First-principles data

When aluminum on the gallium site (Al_Ga) in corundum-type Ga₂O₃ (charge state 0, 1×10²⁰ defects per cm³) is calculated with r2SCAN + T-matrix and Boltzmann transport (remark: this method missed its lab check), the mean phonon-defect scattering rate (1.5 THz) is 0.11 ns⁻¹, the mean phonon-defect scattering rate (2 THz) is 0.38 ns⁻¹, the mean phonon-defect scattering rate (3 THz) is 2.6 ns⁻¹, the mean phonon-defect scattering rate (4 THz) is 15 ns⁻¹, the mean phonon-defect scattering rate (6 THz) is 48 ns⁻¹ and the mean phonon-defect scattering rate (8 THz) is 53 ns⁻¹. When Li on C's site in 4H-SiC in P63mc (4H polytype, quasi-cubic (k) C site, charge +3, Li relaxed off the site, like an interstitial beside a vacancy, no free-carrier scattering, 1e20 defects/cm³) is calculated with HSE06 (partly with r2SCAN force constants) + T-matrix and Boltzmann transport (remark: the same calculation in r2SCAN missed its lab check on dopants that give free carriers; the defect's scattering is probably a little low; from a small supercell, whose images affect the defect strongly), the mean phonon-defect scattering rate (2 THz) is 0.62 ns⁻¹, the mean phonon-defect scattering rate (3 THz) is 64 ns⁻¹, the mean phonon-defect scattering rate (4 THz) is 29 ns⁻¹, the mean phonon-defect scattering rate (6 THz) is 200 ns⁻¹, the mean phonon-defect scattering rate (8 THz) is 120 ns⁻¹ and the mean phonon-defect scattering rate (12 THz) is 140 ns⁻¹. We ran PBEsol (partly with r2SCAN force constants) + T-matrix and Boltzmann transport on N on O's site in monoclinic ZrO2 in P21/c (threefold O site, charge -1, no free-carrier scattering, 1e20 defects/cm³) (remark: the same calculation in r2SCAN missed its lab check on dopants that give free carriers; the defect's scattering is probably a little low; the host's anharmonic force constants fit less well than usual) and found that its mean phonon-defect scattering rate (1.5 THz) is 0.19 ns⁻¹, its mean phonon-defect scattering rate (2 THz) is 0.59 ns⁻¹, its mean phonon-defect scattering rate (3 THz) is 5.0 ns⁻¹, its mean phonon-defect scattering rate (4 THz) is 18 ns⁻¹, its mean phonon-defect scattering rate (6 THz) is 15 ns⁻¹ and its mean phonon-defect scattering rate (8 THz) is 20 ns⁻¹. We ran PBEsol (partly with r2SCAN force constants) + T-matrix and Boltzmann transport on lithium on the beryllium site (Li_Be) in wurtzite BeO (defect charge -1, concentration 1e20 cm⁻³, carrier-phonon scattering not included) (remark: the same calculation in r2SCAN missed its lab check on dopants that give free carriers; the defect's scattering is probably a little low) and found that its mean phonon-defect scattering rate (3 THz) is 0.32 ns⁻¹, its mean phonon-defect scattering rate (4 THz) is 1.1 ns⁻¹, its mean phonon-defect scattering rate (6 THz) is 7.8 ns⁻¹, its mean phonon-defect scattering rate (8 THz) is 47 ns⁻¹, its mean phonon-defect scattering rate (12 THz) is 62 ns⁻¹ and its mean phonon-defect scattering rate (16 THz) is 53 ns⁻¹. We ran PBEsol (partly with r2SCAN force constants) + T-matrix and Boltzmann transport on silicon on the phosphorus site (Si_P) in GaP (defect charge -1, concentration 1e20 cm⁻³, carrier-phonon scattering not included) (remark: the same calculation in r2SCAN missed its lab check on dopants that give free carriers; the defect's scattering is probably a little low) and found that its mean phonon-defect scattering rate (0.5 THz) is 0.0014 ns⁻¹, its mean phonon-defect scattering rate (1 THz) is 0.026 ns⁻¹, its mean phonon-defect scattering rate (1.5 THz) is 0.19 ns⁻¹, its mean phonon-defect scattering rate (2 THz) is 1.6 ns⁻¹ and its mean phonon-defect scattering rate (3 THz) is 23 ns⁻¹. When cobalt on the gallium site (Co_Ga) in GaN (1 × 10^20 defects per cm^3, each with charge -1 and 3 unpaired electrons, no phonon scattering by free carriers) is calculated with HSE06 (partly with r2SCAN force constants) + T-matrix and Boltzmann transport (remark: the same calculation in r2SCAN missed its lab check on dopants that give free carriers; the defect's scattering is probably a little low; leaves out scattering by the defect's spin or reorientation), the mean phonon-defect scattering rate (1 THz) is 0.020 ns⁻¹, the mean phonon-defect scattering rate (1.5 THz) is 0.099 ns⁻¹, the mean phonon-defect scattering rate (2 THz) is 0.30 ns⁻¹, the mean phonon-defect scattering rate (3 THz) is 1.5 ns⁻¹, the mean phonon-defect scattering rate (4 THz) is 6.1 ns⁻¹ and the mean phonon-defect scattering rate (6 THz) is 13 ns⁻¹. We ran PBEsol (partly with r2SCAN force constants) + T-matrix and Boltzmann transport on silicon on the indium site (Si_In) in InAs (defect charge +1, concentration 1e20 cm⁻³, carrier-phonon scattering not included) (remark: the same calculation in r2SCAN missed its lab check on dopants that give free carriers; the defect's scattering is probably a little low; the host's gap nearly or wholly closes in this functional) and found that its mean phonon-defect scattering rate (0.5 THz) is 0.079 ns⁻¹, its mean phonon-defect scattering rate (1 THz) is 2.7 ns⁻¹, its mean phonon-defect scattering rate (1.5 THz) is 32 ns⁻¹ and its mean phonon-defect scattering rate (2 THz) is 59 ns⁻¹. We ran HSE06 (partly with r2SCAN force constants) + T-matrix and Boltzmann transport on Ru on Si's site in diamond cubic Si in Fd-3m (neutral, 1e20 defects/cm³) (remark: the same calculation in r2SCAN missed its lab check; from a small supercell, whose images affect the defect strongly) and found that its mean phonon-defect scattering rate (1 THz) is 0.24 ns⁻¹, its mean phonon-defect scattering rate (1.5 THz) is 1.7 ns⁻¹, its mean phonon-defect scattering rate (2 THz) is 11 ns⁻¹, its mean phonon-defect scattering rate (3 THz) is 250 ns⁻¹, its mean phonon-defect scattering rate (4 THz) is 95 ns⁻¹ and its mean phonon-defect scattering rate (6 THz) is 89 ns⁻¹. We ran HSE06 (partly with r2SCAN force constants) + T-matrix and Boltzmann transport on H on O's site in wurtzite ZnO in P63mc (charge +1, no free-carrier scattering, 1e20 defects/cm³) (remark: the same calculation in r2SCAN missed its lab check on dopants that give free carriers; the defect's scattering is probably a little low; rough, as an atom is too loosely held to be harmonic) and found that its mean phonon-defect scattering rate (1.5 THz) is 16 ns⁻¹, its mean phonon-defect scattering rate (2 THz) is 110 ns⁻¹, its mean phonon-defect scattering rate (3 THz) is 35 ns⁻¹ and its mean phonon-defect scattering rate (4 THz) is 53 ns⁻¹. When iron on the gallium site (Fe_Ga) in GaAs (charge q = 0, 2S = 5, n_def = 1×10²⁰ cm⁻³) is calculated with HSE06 (partly with r2SCAN force constants) + T-matrix and Boltzmann transport (remark: the same calculation in r2SCAN missed its lab check; leaves out scattering by the defect's spin or reorientation; the change in the bonds probably reaches beyond the atoms calculated), the mean phonon-defect scattering rate (0.5 THz) is 0.019 ns⁻¹, the mean phonon-defect scattering rate (1 THz) is 0.35 ns⁻¹, the mean phonon-defect scattering rate (1.5 THz) is 2.3 ns⁻¹, the mean phonon-defect scattering rate (2 THz) is 14 ns⁻¹, the mean phonon-defect scattering rate (3 THz) is 16 ns⁻¹ and the mean phonon-defect scattering rate (4 THz) is 2.8 ns⁻¹. We ran r2SCAN + T-matrix and Boltzmann transport on N on O's site in alpha-Al2O3 in R-3c (charge +5, N relaxed off the site, like an interstitial beside a vacancy, no free-carrier scattering, 1e20 defects/cm³) (remark: this method missed its lab check on dopants that give free carriers; the defect's scattering is probably a little low) and found that its mean phonon-defect scattering rate (2 THz) is 3.4 ns⁻¹, its mean phonon-defect scattering rate (3 THz) is 18 ns⁻¹, its mean phonon-defect scattering rate (4 THz) is 76 ns⁻¹, its mean phonon-defect scattering rate (6 THz) is 370 ns⁻¹, its mean phonon-defect scattering rate (8 THz) is 350 ns⁻¹ and its mean phonon-defect scattering rate (12 THz) is 330 ns⁻¹. When lanthanum on the boron site (La_B) in cubic BN in F-43m, no. 216 (charge state 0, 1×10²⁰ defects per cm³) is calculated with r2SCAN + T-matrix and Boltzmann transport (remark: this method missed its lab check), the mean phonon-defect scattering rate (3 THz) is 10 ns⁻¹, the mean phonon-defect scattering rate (4 THz) is 260 ns⁻¹, the mean phonon-defect scattering rate (6 THz) is 140 ns⁻¹, the mean phonon-defect scattering rate (8 THz) is 74 ns⁻¹, the mean phonon-defect scattering rate (12 THz) is 100 ns⁻¹ and the mean phonon-defect scattering rate (16 THz) is 140 ns⁻¹. When the fluorine interstitial (Fᵢ) in zinc-blende GeSi in F-43m, no. 216 (ordered cell, defect charge -1, defect density 1e20 cm⁻³, scattering by free carriers not included) is calculated with r2SCAN + T-matrix and Boltzmann transport (remark: this method missed its lab check on dopants that give free carriers; the real, disordered material conducts heat much less well), the mean phonon-defect scattering rate (0.5 THz) is 0.0041 ns⁻¹, the mean phonon-defect scattering rate (1 THz) is 0.073 ns⁻¹, the mean phonon-defect scattering rate (1.5 THz) is 0.46 ns⁻¹, the mean phonon-defect scattering rate (2 THz) is 2.4 ns⁻¹, the mean phonon-defect scattering rate (3 THz) is 29 ns⁻¹ and the mean phonon-defect scattering rate (4 THz) is 22 ns⁻¹. When interstitial F in zinc-blende BP in F-43m (charge +1, no free-carrier scattering, 1e20 defects/cm³) is calculated with r2SCAN + T-matrix and Boltzmann transport (remark: this method missed its lab check on dopants that give free carriers; rough, as an atom is too loosely held to be harmonic; its structure depends on the supercell's size), the mean phonon-defect scattering rate (1.5 THz) is 0.043 ns⁻¹, the mean phonon-defect scattering rate (2 THz) is 0.094 ns⁻¹, the mean phonon-defect scattering rate (3 THz) is 0.57 ns⁻¹, the mean phonon-defect scattering rate (4 THz) is 4.9 ns⁻¹, the mean phonon-defect scattering rate (6 THz) is 34 ns⁻¹ and the mean phonon-defect scattering rate (8 THz) is 67 ns⁻¹. We ran r2SCAN + T-matrix and Boltzmann transport on oxygen on the nitrogen site (O_N) in AlN (1E20 defects/cm3 of charge -1, O relaxes away from the ideal site, phonon scattering by carriers not included) (remark: this method missed its lab check on dopants that give free carriers; the defect's scattering is probably a little low) and found that its mean phonon-defect scattering rate (2 THz) is 19 ns⁻¹, its mean phonon-defect scattering rate (3 THz) is 120 ns⁻¹, its mean phonon-defect scattering rate (4 THz) is 33 ns⁻¹, its mean phonon-defect scattering rate (6 THz) is 120 ns⁻¹, its mean phonon-defect scattering rate (8 THz) is 110 ns⁻¹ and its mean phonon-defect scattering rate (12 THz) is 110 ns⁻¹. When F on P's site in zinc-blende AlP in F-43m (charge +2, F relaxed off the site, no free-carrier scattering, 1e20 defects/cm³) is calculated with r2SCAN + T-matrix and Boltzmann transport (remark: this method missed its lab check on dopants that give free carriers; the defect's scattering is probably a little low), the mean phonon-defect scattering rate (1 THz) is 0.40 ns⁻¹, the mean phonon-defect scattering rate (1.5 THz) is 2.4 ns⁻¹, the mean phonon-defect scattering rate (2 THz) is 10 ns⁻¹, the mean phonon-defect scattering rate (3 THz) is 100 ns⁻¹, the mean phonon-defect scattering rate (4 THz) is 140 ns⁻¹ and the mean phonon-defect scattering rate (6 THz) is 130 ns⁻¹. We ran r2SCAN + T-matrix and Boltzmann transport on Hf on Ga's site in ZnInGaO4 in R3m (ordered model, charge +1, no free-carrier scattering, 1e20 defects/cm³) (remark: this method missed its lab check on dopants that give free carriers; the defect's scattering is probably a little low; the real, disordered material conducts heat much less well) and found that its mean phonon-defect scattering rate (0.5 THz) is 0.019 ns⁻¹, its mean phonon-defect scattering rate (1 THz) is 0.35 ns⁻¹, its mean phonon-defect scattering rate (1.5 THz) is 2.4 ns⁻¹, its mean phonon-defect scattering rate (2 THz) is 12 ns⁻¹, its mean phonon-defect scattering rate (3 THz) is 51 ns⁻¹ and its mean phonon-defect scattering rate (4 THz) is 40 ns⁻¹. We ran HSE06 (partly with r2SCAN force constants) + T-matrix and Boltzmann transport on a substitutional tin impurity (Sn_Ge) in Ge (charge state 0, 1×10²⁰ defects per cm³) (remark: the same calculation in r2SCAN missed its lab check) and found that its mean phonon-defect scattering rate (0.5 THz) is 0.0063 ns⁻¹, its mean phonon-defect scattering rate (1 THz) is 0.14 ns⁻¹, its mean phonon-defect scattering rate (1.5 THz) is 1.7 ns⁻¹, its mean phonon-defect scattering rate (2 THz) is 37 ns⁻¹, its mean phonon-defect scattering rate (3 THz) is 21 ns⁻¹ and its mean phonon-defect scattering rate (4 THz) is 5.9 ns⁻¹. When the arsenic interstitial (Asᵢ) in diamond (C) (1 × 10^20 defects per cm^3, each with charge +1 and 2 unpaired electrons, no phonon scattering by free carriers) is calculated with PBEsol (partly with r2SCAN force constants) + T-matrix and Boltzmann transport (remark: the same calculation in r2SCAN missed its lab check on dopants that give free carriers; leaves out scattering by the defect's spin or reorientation; from a small supercell, whose images affect the defect strongly), the mean phonon-defect scattering rate (4 THz) is 6.2 ns⁻¹, the mean phonon-defect scattering rate (6 THz) is 340 ns⁻¹, the mean phonon-defect scattering rate (8 THz) is 580 ns⁻¹, the mean phonon-defect scattering rate (12 THz) is 200 ns⁻¹, the mean phonon-defect scattering rate (16 THz) is 190 ns⁻¹ and the mean phonon-defect scattering rate (24 THz) is 140 ns⁻¹. We ran HSE06 (partly with r2SCAN force constants) + T-matrix and Boltzmann transport on tungsten on the boron site (W_B) in c-BAs (charge state -1, off-site W (interstitial–vacancy-like), free-carrier scattering neglected, defect concentration 1×10²⁰ cm⁻³) (remark: the same calculation in r2SCAN missed its lab check on dopants that give free carriers; rough, as its electronic state depends on the k-points; rough, as it relaxed to another structure than r2SCAN's; that move may be an artifact of one k-point) and found that its mean phonon-defect scattering rate (1.5 THz) is 2.9 ns⁻¹, its mean phonon-defect scattering rate (2 THz) is 13 ns⁻¹, its mean phonon-defect scattering rate (3 THz) is 230 ns⁻¹, its mean phonon-defect scattering rate (4 THz) is 250 ns⁻¹, its mean phonon-defect scattering rate (6 THz) is 170 ns⁻¹ and its mean phonon-defect scattering rate (8 THz) is 150 ns⁻¹. When Se on O's site in bixbyite In2O3 in Ia-3 (neutral, 1e20 defects/cm³) is calculated with r2SCAN + T-matrix and Boltzmann transport (remark: this method missed its lab check), the mean phonon-defect scattering rate (0.5 THz) is 0.048 ns⁻¹, the mean phonon-defect scattering rate (1 THz) is 0.87 ns⁻¹, the mean phonon-defect scattering rate (1.5 THz) is 7.9 ns⁻¹, the mean phonon-defect scattering rate (2 THz) is 68 ns⁻¹, the mean phonon-defect scattering rate (3 THz) is 95 ns⁻¹ and the mean phonon-defect scattering rate (4 THz) is 85 ns⁻¹. We ran PBEsol (partly with r2SCAN force constants) + T-matrix and Boltzmann transport on the iron interstitial (Feᵢ) in beta-Si₃N₄ (1 × 10^20 defects per cm^3, each with charge +1 and 3 unpaired electrons, no phonon scattering by free carriers) (remark: the same calculation in r2SCAN missed its lab check on dopants that give free carriers; the defect's scattering is probably a little low; leaves out scattering by the defect's spin or reorientation; this method makes the pure crystal's conductivity far too high) and found that its mean phonon-defect scattering rate (2 THz) is 1.1 ns⁻¹, its mean phonon-defect scattering rate (3 THz) is 15 ns⁻¹, its mean phonon-defect scattering rate (4 THz) is 150 ns⁻¹, its mean phonon-defect scattering rate (6 THz) is 11 ns⁻¹, its mean phonon-defect scattering rate (8 THz) is 29 ns⁻¹ and its mean phonon-defect scattering rate (12 THz) is 34 ns⁻¹. We ran HSE06 (partly with r2SCAN force constants) + T-matrix and Boltzmann transport on the iron interstitial (Feᵢ) in MgO (1 × 10^20 defects per cm^3, each with charge +1 and 3 unpaired electrons, no phonon scattering by free carriers) (remark: the same calculation in r2SCAN missed its lab check on dopants that give free carriers; the defect's scattering is probably a little low; leaves out scattering by the defect's spin or reorientation; rough, as an atom is too loosely held to be harmonic) and found that its mean phonon-defect scattering rate (2 THz) is 44 ns⁻¹, its mean phonon-defect scattering rate (3 THz) is 180 ns⁻¹, its mean phonon-defect scattering rate (4 THz) is 230 ns⁻¹, its mean phonon-defect scattering rate (6 THz) is 250 ns⁻¹, its mean phonon-defect scattering rate (8 THz) is 230 ns⁻¹ and its mean phonon-defect scattering rate (12 THz) is 290 ns⁻¹.